Computed values

bixbyite In₂O₃, defect pair of zirconium at the indium position and interstitial fluorine (Zr_In–Fᵢ), charge +1, spin 1/2, on the In site with 6 O at a mean 2.19 Å, about C1 symmetry, nucleus: In with 6 O at 2.09 to 2.23 Å, 2.13 Å from the atom with the most spin by r2SCAN on HSE06 geometries (remark: a lower, rearranged state exists) => ¹¹⁵In nuclear quadrupole coupling constant 130 MHz, local spin population from Voronoi analysis -0.005 electrons